{"formula": "Mn2V2O7", "sg": "C2/m", "xc": "LDA", "avg. distance from Mn to its 6 NNs [angstrom]": 2.045}